derived from r²SCAN and from diffusion Monte Carlo on cohesion (with LDA's fixed nodes) gives Ca2SiS4 (space group Pnma) a cohesive energy per unit volume from diffusion Monte Carlo of 0.192 eV/Å³.